Computed values

formula; symmetry; system; method; remark; result
monoclinic As2Se3; -; Bi incorporated on the Se sublattice, 4e position, CN = 2 (As), average neighbour distance 2.45 Å; DD-RSH-CAM; "a charge may not be stable; a further charge may be stable; this method missed its lab check"; most positive stable charge state 3 e
amorphous indium zinc oxide with an atomic In:Zn ratio of 1:5; -; "Zn atom (bonded to 4 O; 2.75 Å from the defect) at interstitial H (charge -1; as a hydroxyl; nearest metals Zn at 2.5 Å, Zn at 2.5 Å, Zn at 2.6 Å, Zn at 2.7 Å and In at 2.9 Å)"; LAK on r2SCAN geometries; "such values missed their lab check; a learned potential made the glass; it may ionize in a larger cell; metals trap two of the electrons, and in HSE06 such forms are almost never as stable as charge +1; includes a lasting rearrangement of the glass"; nuclear quadrupole coupling constant C_Q of ⁶⁷Zn 11.8 MHz
c-BN; -; interstitial H atom next to O incorporated on the N sublattice, charge 0, C3v symmetry, atom: the defect's H, with 1 B as neighbours; r²SCAN; -; "Einstein frequency along the stiffest axis (all other atoms fixed) 2992 1/cm; ν̃_E (intermediate-stiffness axis, all other atoms fixed) 1859 1/cm; lowest principal Einstein frequency of the atom with the rest of the lattice held fixed 1849 1/cm"
hafnon (HfSiO4); -; Gd incorporated on the Si sublattice; DD-RSH-CAM; "the carriers may be the host's own; a charge may not be stable; this method missed its lab check; 4f levels left out"; "charge-state transition level (3+/2+) referenced to the VBM 1.23 eV; charge-state transition level (3+/2+) under the CBM 7.67 eV"
cubic Zn4SeS3; No. 215; interstitial Fe atom, ordered phase of the alloy; r2SCAN with HSE06 band edges; "a lower state may be missing; a further charge may be stable"; lowest stable charge state 0.00 e
conversion of surface-bound cyclo[CH(SiCl)CHCHCHCH] to surface-bound cyclo[CH(Si)CHCHCHCH] and one chlorine adatom on the scandium/silicon-terminated (010) face of ScSi (cell edges c < a < b); -; -; harmonic transition-state theory on rev-vdW-DF2; this method missed its lab check on barriers; "log10 k_f(200 °C) in s⁻¹ 12.2; log10 k_f(300 °C) in s⁻¹ 12.2; log10 k_f(400 °C) in s⁻¹ 12.2; log10 k_b (s⁻¹ per site, unit coverages) at 300 °C -3.6"
SiIOCH3* → SiOCH3* + I* step on ZrSi2(021) with Si termination and axes c < a < b; -; -; harmonic transition-state theory on optB88-vdW//rev-vdW-DF2; the same calculation in rev-vdW-DF2 missed its lab check on barriers; "log10 k_f(200 °C) in s⁻¹ 10.1; log10 k_f(300 °C) in s⁻¹ 10.5; log10 k_f(400 °C) in s⁻¹ 10.8; log10 k_b (s⁻¹ per site, unit coverages) at 300 °C 3.3"
lone Si atom on free-standing monolayer h-BN with a hexagonal hole made by removing the six atoms of one ring; -; -; HSE06-D3(BJ) on r2SCAN+rVV10 geometries; barely checked against measurements; "binding energy E_b at the lowest-energy site (with respect to the isolated atom, positive for binding) 6.66 eV; lowest-energy-site energy relative to adsorption on the pristine layer -5.89 eV"